DD-RSH-CAM run on MgZn7Se8 [F-43m], Sc_Zn center, alloy with ordered site occupancy, 4b crystallographic site with 4 adjacent selenium atoms, 2.47 Å away on average (remark: this method missed its lab check on levels) finished: E_ZPL (hole capture, initial charge 0) = 2.94 eV, E_rel (h⁺ capture at q = 0) = 0.30 eV, mean energy of the phonons coupled to hole capture by a centre of charge 0 = 26 meV, lower bound to the Huang-Rhys S factor for hole capture at a centre in charge state 0 = 11.7, classical energy barrier for hole capture by multiphonon emission at charge 0 = 5.79 eV, emission peak energy for radiative hole capture in charge state 0 = 2.64 eV
r2SCAN on r2SCAN+rVV10 geometries run on Ta3N5 glass, one Ar atom, min.-energy site, 1 cell, d(center–nearest atom) = 2.13 Å in pristine glass, min. contact d(Ar···N) = 2.63 Å (remark: not checked against measurements; a learned potential made the glass) finished: incorporation energy relative to the isolated gas species (negative if bound) = 1.74 eV
r2SCAN+rVV10 run on ZrCl4 adsorbate on Si(111) with a complete Si–OH termination layer, coverage 0.87 per nm², reacted: split into ZrCl3 (on O) and Cl (unbound), 1 Zr-Cl bond opened (remark: not checked against measurements; an idealized termination; other products may be lower) finished: reaction energy for chemisorption from the gas, with reaction at the surface (negative = exothermic) = -1.54 eV
r2SCAN+rVV10//rev-vdW-DF2 run on layer of adsorbed COD on the Ir(100) slab, 1.19 nm² cell, cod: 1,5-cyclooctadiene (remark: not checked against measurements) finished: average E_ads at 0.8 adsorbates/nm², negative for exothermic adsorption = -3.30 eV, average E_ads at 1.7 adsorbates/nm², negative for exothermic adsorption = -3.25 eV, average E_ads at 3.4 adsorbates/nm², negative for exothermic adsorption = -2.43 eV
r²SCAN run on missing Si atom close to the SiO2/Si(111) heterointerface, in Si, 1.9 Å from interface 1, site coordinated by 4 Si, EF at the Si VBM, chemical potential referenced to Si (remark: one site in one model; not checked against measurements) finished: defect formation energy in charge state +1 = 3.18 eV
LDA on r2SCAN+rVV10 geometries run on a shorted capacitor of polar (Pca21) HfO2 (001) between Mo(110) electrodes, 8 cation planes thick, bcc Mo strained to fit the film, abrupt single-domain model, polarization counted from cubic fluorite, with 1/2 N added for each outermost cation at its top interface, polarized away from the top interface (remark: the same calculation in HSE06 missed its lab check) finished: n-type SBH (polarization away from the interface) = 1.58 eV, φBn at the interface where P points from the film into the electrode = 1.98 eV, p-type SBH (polarization away from the interface) = 2.74 eV, Schottky barrier for holes ΦBp (P toward the contact) = 2.33 eV
PBEsol + Landauer transport run on Σ83 (735)[11-2] symmetric tilt grain boundary in rock-salt ZrN (remark: the same calculation in r2SCAN missed its lab check on pure metals' clean boundaries) finished: AR = 1.25 fΩ m², R̄ = 59.0 %, conductance per area from the Landauer formula = 0.4720 ×10¹⁵ S/m²
r2SCAN+rVV10 run on Mo/o-Hf0.5Zr0.5O2/Mo stack in short circuit ((001)-oriented Pca2_1 film, (110)-oriented metal), 8 cation planes thick, ordered alloy, bcc Mo strained to fit the film, single domain, polarization counted from cubic fluorite, with Sn in place of all the outermost cations at its top interface, at the bottom electrode (remark: this method missed its lab check; an interface reacted; includes any change in the interface's bonding) finished: ΔΦB for electrons (P away from electrode − P toward electrode) = 0.13 eV, effective charge-screening length l_eff = 0.012 Å
r2SCAN ΔSCF run on amorphous In-Zn oxide (In:Zn = 1:3), Zn atom (with a share of the trapped electrons; neighbours O at 1.93, 2.00 and 2.20 Å; nearest metal In at 2.53 Å; 2.84 Å from the defect) at an O vacancy holding one H (charge -1; as H on metal; the missing O was bonded to 2 In and 2 Zn; nearest metals Zn at 2.1 Å, In at 2.2 Å, In at 2.3 Å, Zn at 2.8 Å and Zn at 3.0 Å) (remark: not checked against measurements; a learned potential made the glass; it may ionize in a larger cell; metals trap two of the electrons, and in HSE06 such forms are almost never as stable as charge +1; without the cell's charged background, about 0.2 eV higher per unit of positive charge) finished: Zn 2p core-level binding energy shift relative to the Zn average in the defect-free film = 0.21 eV
PBEsol run on a-SiO2 with 4.1 surface OH sites per nm², band of the bend of OH bonded to Si (mixed with the motion of the slab's own bonds; Si-O stretch of OH bonded to Si; the 2nd highest in wavenumber of 3 such; one mode per cell) at the reacting site before the step O-H* + SiMe2(NMe2)2 → O-SiMe(NMe2)2* + CH4, 1.5 nm² surface cell (remark: not checked against measurements; one small patch, and a learned potential made the glass; less sure, as it couples to atoms that were held) finished: surface-normal component of the infrared intensity per cell = 55 km/mol
RPBE//rev-vdW-DF2 run on N2H4* dissociation to 2 NH2* on the Ru(0001) surface covered with 2.0 CH2CHCHCH2 per nm², supercell area of 1.02 nm² (remark: not checked against measurements) finished: ΔrE for separately adsorbed species = -1.78 eV
r²SCAN run on In-Ga-Zn oxide (amorphous, 3:2:1 metal atomic ratio), O atom (of a hydroxyl; neighbours Ga at 1.86 Å (which has 5 O), Ga at 2.02 Å (5 O); H at 1.054 Å; 1.05 Å from the defect) at an O vacancy with two H 2.1 and 4.1 Å away (charge +2; as one H on metal and a hydroxyl; the missing O was bonded to 1 In and 2 Ga; the metals nearest to the vacant site are Ga at 2.4 Å, In at 2.5 Å, Ga at 2.6 Å, In at 3.2 Å and In at 3.3 Å) (remark: not checked against measurements; a learned potential made the glass; without the cell's charged background, about 0.2 eV higher per unit of positive charge; with the core hole its sign may differ) finished: initial-state O 1s core-level binding energy shift relative to the O average in the defect-free film = 0.55 eV, ΔEB(O 1s, initial state) with respect to the same site in the defect-free cell = 0.30 eV